{"compound": "alpha-aluminum(III) oxide", "space_group": "R-3c", "system": "F_O-Zn_Al associate, charge -1, spin 1/2, about C1 symmetry, nucleus: Al with 5 O at 1.83 to 2.00 Å, 3.27 Å from the atom with the most spin", "method": "HSE06", "remark": "this charge is never the stable one; the isotropic part lacks core polarization", "smallest-magnitude principal value of the ²⁷Al hyperfine tensor [MHz]": 383, "intermediate-magnitude principal component of A(²⁷Al) [MHz]": 383, "principal ²⁷Al hyperfine coupling of largest magnitude [MHz]": 434}